DFT results

HSE06 + spin-orbit coupling run on stannite Cu2HgSiTe4 (I-42m), free holes finished: Seebeck coefficient at 600 K and a carrier concentration of 1e+18 cm⁻³ = 522 μV K⁻¹, Seebeck coefficient at 600 K and a carrier concentration of 1e+19 cm⁻³ = 331 μV K⁻¹, Seebeck coefficient at 600 K and a carrier concentration of 1e+20 cm⁻³ = 155 μV K⁻¹, Seebeck coefficient at 600 K and a carrier concentration of 1e+21 cm⁻³ = 63 μV K⁻¹
HSE06 + spin-orbit coupling run on Cu2MgSiTe4 (I-42m), CB electrons finished: peak relaxation-time-normalized power factor at 300 K = 6.8 ×10¹⁰ W/(m K² s), peak relaxation-time-normalized power factor at 600 K = 22 ×10¹⁰ W/(m K² s), peak relaxation-time-normalized power factor at 900 K = 36 ×10¹⁰ W/(m K² s)
r2SCAN+U run on Na3Fe2SbO6 (C2/m) finished: d_NN(Sb–O) = 2.01 Å, d_NN(Fe–O) = 2.15 Å, d_NN(Na–O) = 2.34 Å
r2SCAN+rVV10 run on Cs2WS4 (Pnma), for T = 300 K finished: wavenumber below which modes carry 50% of the heat in a polycrystal with 100 nm grains = 25 cm^-1, wavenumber below which modes carry 90% of the heat in a polycrystal with 100 nm grains = 57 cm^-1